First-principles data

compound & symmetry & method & result \\
\hline
Sc$_{4}$PAsBiSb & P2/m, No. 10 & r2SCAN & formation energy -1.3 eV/atom \\
lautite (CuAsS) & - & r2SCAN & lowest optical phonon at the zone centre (negative if imaginary) 44.61 cm⁻¹; mean lattice thermal conductivity at 300 K 8.556 W/(m K); mean lattice thermal conductivity at 300 K with a single isotope of each element 8.597 W/(m K) \\